Calculated properties

Bi12 O24 Pt1 Ru1 Y2 (R-3) was studied in r2SCAN, where its shear modulus of elasticity equals 31 GPa and its E equals 80 GPa.